First-principles data

Task: estimate the r2SCAN result for MgPdRh2Sc4 (R-3m, no. 166).
Answer: bulk modulus 110 GPa

Q: What does r2SCAN give for BaO7Ti2Zn2 (Imm2, no. 44)?
A: The bulk modulus is 107 GPa.

Q: What does r2SCAN+U give for BaMo2O14P3 (Cc, no. 9)?
A: The bulk modulus is 58 GPa.

Task: estimate the r2SCAN+U result for Ca2O3V (Immm, no. 71).
Answer: bulk modulus 134 GPa

Q: What does r2SCAN give for C3N2Zr5 (R-3m, no. 166)?
A: The bulk modulus is 243 GPa.

Task: estimate the r2SCAN+U+rVV10 result for C3H3MnNaO6 (P213, no. 198).
Answer: bulk modulus 16 GPa

Q: What does r2SCAN give for AsMgRu (Pnma, no. 62)?
A: The bulk modulus is 138 GPa.

Task: estimate the r2SCAN+rVV10 result for Ba8IrPt3 (R-3m, no. 166).
Answer: bulk modulus 15 GPa

Task: estimate the r2SCAN+rVV10 result for La4SnTe3 (I4/mmm).
Answer: bulk modulus 58 GPa

Q: What does r2SCAN give for Bi3FO14Se5 (P21, no. 4)?
A: The bulk modulus is 31 GPa.

Task: estimate the r2SCAN result for FePrSi (P4/nmm, no. 129).
Answer: bulk modulus 74 GPa

Q: What does r2SCAN+rVV10 give for C2H5CdN3O5S (P-1)?
A: The bulk modulus is 24 GPa.

Task: estimate the r2SCAN result for Chevrel phase LiMo6Se8.
Answer: bulk modulus 45 GPa

Task: estimate the r2SCAN result for Cd2H2O6S (C2/c, no. 15).
Answer: bulk modulus 73 GPa

Q: What does r2SCAN give for CIn2Nb2Ti4 (I4/mmm, no. 139)?
A: The bulk modulus is 147 GPa.

Task: estimate the r2SCAN result for Ru4RhGa5 (P4/mmm).
Answer: bulk modulus 223 GPa

Task: estimate the r2SCAN+rVV10 result for C20H32Ag2N6O6P2 (P-1, no. 2).
Answer: bulk modulus 21 GPa

Q: What does r2SCAN give for Y2PdGa2 (C2/m)?
A: The bulk modulus is 87 GPa.

Task: estimate the r2SCAN+U result for Co3FO5 (P2/m, no. 10).
Answer: bulk modulus 200 GPa

Task: estimate the r2SCAN result for FeZn4 (I4/m, no. 87).
Answer: bulk modulus 109 GPa

Q: What does r2SCAN give for Ca2GaGe3Pd4 (P-4m2, no. 115)?
A: The bulk modulus is 100 GPa.

Q: What does r2SCAN+rVV10 give for AuPdTe4 (P2/m, no. 10)?
A: The bulk modulus is 40 GPa.

Task: estimate the r2SCAN+rVV10 result for Br6SiTb4 (Pbam, no. 55).
Answer: bulk modulus 21 GPa

Task: estimate the r2SCAN result for FeRh2Se4 (C2/m, no. 12).
Answer: bulk modulus 80 GPa